With HSE06, we obtain for a defect pair of B on the Si site and a vacant Si site (B_{Si}–Va_{Si}) in 3C-silicon carbide (F-43m, cubic) (3C polytype, charge -1, spin 1, about Cs symmetry, nucleus: Si with 4 C at 1.84 to 1.90 Å, 3.73 Å from the atom with the most spin, mean of 2 alike) (remark: the ground state is unsure; may be spin-contaminated) a Voronoi spin population of the atom of 0.010 electrons, an atomic s spin population ρ_s (PAW sphere) of -0.003 electrons, an integrated p spin density inside the atomic PAW sphere of -0.008 electrons and an integrated d spin density inside the atomic PAW sphere of 0.011 electrons.

Calculations on a defect pair of Lu on the Hf site and Li at an interstitial site (Lu_{Hf}–Li_{i}) in monoclinic hafnium oxide (charge +1, spin 1/2, about C1 symmetry, nucleus: Lu with 7 O at 2.18 to 2.31 Å and 1 Li at 2.60 Å, part of the defect, 2.31 Å from the atom with the most spin) with HSE06 yield a Voronoi spin population of the atom of -0.003 electrons, an atomic s spin population ρ_s (PAW sphere) of -0.001 electrons, an integrated p spin density inside the atomic PAW sphere of -0.001 electrons, an integrated d spin density inside the atomic PAW sphere of -0.007 electrons and a N_f↑ − N_f↓ in the atom's PAW sphere of 0.004 electrons.

Calculations on Tc on the Ti site (Tc_{Ti}) in rutile titanium dioxide (charge 0, spin 3/2, about D2h symmetry, nucleus: Ti with 6 O at 1.93 to 2.00 Å, 2.98 Å from the atom with the most spin, mean of 2 alike) with r²SCAN on HSE06 geometries yield a Voronoi spin population of the atom of 0.017 electrons.

With r²SCAN on HSE06 geometries, we obtain for W on Ga's site in zinc-blende GaP (F-43m) (charge +1, spin 1, about Td symmetry, nucleus: Ga with 4 P at 2.36 to 2.37 Å, 7.71 Å from the atom with the most spin, mean of 12 alike) a Voronoi spin population of the atom of 0.002 electrons.

With HSE06, we obtain for Ir on Zr's site in monoclinic ZrO2 (P21/c) (charge +1, spin 1, about C1 symmetry, nucleus: Zr with 7 O at 2.04 to 2.27 Å, 3.21 Å from the atom with the most spin) (remark: the ground state is unsure) a Voronoi spin population of the atom of 0.002 electrons, an atomic s spin population ρ_s (PAW sphere) of 0.003 electrons, an integrated p spin density inside the atomic PAW sphere of 0.001 electrons and an integrated d spin density inside the atomic PAW sphere of -0.001 electrons.

With HSE06, we obtain for Al on Y's site next to Al on Y's site in cubic Y2O3 (Ia-3) (charge -1, spin 1/2, on the Y site with 6 O at a mean 2.28 Å and the Y site with 6 O at a mean 2.28 Å, about C1 symmetry, nucleus: Y with 6 O at 2.27 to 2.35 Å, 3.8 Å from the atom with the most spin) a Voronoi spin population of the atom of 0.093 electrons, an atomic s spin population ρ_s (PAW sphere) of 0.005 electrons, an integrated p spin density inside the atomic PAW sphere of 0.010 electrons, an integrated d spin density inside the atomic PAW sphere of 0.046 electrons and a N_f↑ − N_f↓ in the atom's PAW sphere of 0.002 electrons.

With r²SCAN on HSE06 geometries, we obtain for Sc on the Hf site (Sc_{Hf}) in HZO (HfZrO4) (Pc, monoclinic) (polar orthorhombic phase, Hf and Zr in alternate (001) planes, charge 0, spin 1/2, about C1 symmetry, nucleus: Sc with 7 O at 2.11 to 2.32 Å, part of the defect, 2.16 Å from the atom with the most spin) (remark: a lower, rearranged state exists) a Voronoi spin population of the atom of -0.012 electrons.

With DD-PBE0 on HSE06 geometries, we obtain for a defect pair of Al on the Si site and P on the Si site (Al_{Si}–P_{Si}) in hafnium silicate (HfSiO4) (I41/amd, tetragonal) (charge +1, spin 1/2, about Cs symmetry, nucleus: Hf with 8 O at 2.10 to 2.33 Å, 2.33 Å from the atom with the most spin) a Voronoi spin population of the atom of -0.009 electrons.

Calculations on N on O's site next to N on O's site in rutile SnO2 (P42/mnm) (charge -1, spin 1/2, about Cs symmetry, nucleus: Sn with 5 O at 2.04 to 2.09 Å and 1 N at 2.10 Å, 2.1 Å from the atom with the most spin) with PBEsol on HSE06 geometries yield a Voronoi spin population of the atom of -0.004 electrons.

Calculations on interstitial Fe in zinc-blende GaAs (F-43m) (charge +1, spin 3/2, about C3v symmetry, nucleus: Fe with 4 Ga at 2.56 to 2.62 Å and 6 As at 2.78 to 2.89 Å, part of the defect and with the most spin) with DD-PBE0 on HSE06 geometries yield a Voronoi spin population of the atom of 2.793 electrons.

Calculations on a defect pair of P on the Si site and Ti on the Si site (P_{Si}–Ti_{Si}) in beta-silicon nitride (P63/m, hexagonal) (charge -2, spin 1/2, about C1 symmetry, nucleus: Si with 4 N at 1.68 to 1.75 Å, 3.1 Å from the atom with the most spin, the higher in isotropic coupling's size of 2 such) with DD-PBE0 on HSE06 geometries yield a Voronoi spin population of the atom of 0.006 electrons.

With r²SCAN on HSE06 geometries, we obtain for a defect pair of P on the Si site and P on the Si site (P_{Si}–P_{Si}) in disilicon dinitride oxide (Si2N2O) (Cmc21, orthorhombic) (charge -1, spin 1/2, about C1 symmetry, nucleus: Si with 1 O at 1.63 Å and 3 N at 1.70 to 1.74 Å, 3.8 Å from the atom with the most spin) (remark: this charge is never the stable one) a Voronoi spin population of the atom of 0.001 electrons.

With r²SCAN on HSE06 geometries, we obtain for Mn on a lattice site (Mn_{Ge}) in diamond-cubic germanium (at the measured lattice, charge -1, spin 2, about Cs symmetry, nucleus: Ge with 4 Ge at 2.43 to 2.45 Å, 4.04 Å from the atom with the most spin) a Voronoi spin population of the atom of 0.009 electrons.

Calculations on Mn on the Si site (Mn_{Si}) in zinc-blende SiGe (an ordered alloy, charge -1, spin 2, about Cs symmetry, nucleus: Mn with 4 Ge at 2.46 to 2.52 Å, part of the defect and with the most spin) with r²SCAN on HSE06 geometries (remark: may be spin-contaminated) yield a Voronoi spin population of the atom of 4.243 electrons.

Calculations on N on O's site next to a vacancy of In in bixbyite In2O3 (Ia-3) (charge +1, spin 1/2, on the In site with 6 O at a mean 2.19 Å, about C1 symmetry, nucleus: In with 5 O at 2.08 to 2.22 Å, 3.43 Å from the atom with the most spin) with PBEsol on HSE06 geometries (remark: this charge is never the stable one) yield a Voronoi spin population of the atom of 0.005 electrons.

Calculations on a defect pair of Bi on a lattice site and N at an interstitial site (Bi_{Si}–N_{i}) in diamond cubic silicon (charge +1, spin 1/2, about Cs symmetry, nucleus: Si with 4 Si at 2.34 to 2.36 Å, 3.73 Å from the atom with the most spin, mean of 2 alike) with DD-PBE0 on HSE06 geometries (remark: sensitive to the k-mesh) yield a Voronoi spin population of the atom of 0.026 electrons.

With r²SCAN on HSE06 geometries, we obtain for S on C's site in C (Fd-3m) (charge -1, spin 1/2, about C2v symmetry, nucleus: C with 3 C at 1.52 to 1.53 Å and 1 S at 1.79 Å, 1.79 Å from the atom with the most spin, mean of 2 alike) (remark: probably depends on the cell's size) a Voronoi spin population of the atom of 0.084 electrons.

With HSE06, we obtain for Si on Al's site next to Zr on Al's site in α-Al2O3 (R-3c) (charge +1, spin 1/2, about C1 symmetry, nucleus: Si with 6 O at 1.69 to 1.91 Å, part of the defect, 3.31 Å from the atom with the most spin) (remark: this charge is never the stable one) a Voronoi spin population of the atom of 0.011 electrons, an atomic s spin population ρ_s (PAW sphere) of 0.007 electrons, an integrated p spin density inside the atomic PAW sphere of 0.004 electrons and an integrated d spin density inside the atomic PAW sphere of 0.001 electrons.